Task: estimate the PBEsol on rescaled r2SCAN geometries result for a free-standing 1.13 nm thick (110) film of CoSi2 [Fm-3m] (6 atomic layers, with 5 Cl atoms/nm² adsorbed in an ordered layer on the top face).
Answer: Fermi-level DOS normalized per conductor atom 0.357 states/(eV atom)

Q: What does r2SCAN on PBEsol geometries give for amorphous Ti72B18N10 (melt-quenched) (remark: a learned potential made the glass)?
A: The DOS at the Fermi level is 0.87 states/(eV atom).

Q: What does GGA-PBEsol give for amorphous Ni60Al15C25 (a-Ni60Al15C25) (melt-quenched, ferromagnetic initial moments) (remark: some light atoms bonded to each other; a learned potential made the glass)?
A: The DOS at the Fermi level is 0.43 states/(eV atom).

Task: estimate the r2SCAN on PBEsol geometries result for magnesium atoms randomly occupying titanium lattice sites in orthorhombic TiSi2 [Fddd, orthorhombic] (11.9 defects per 100 lattice sites, i.e. 36% of the Ti sublattice).
Answer: N(E_F) 0.38 states/(eV atom)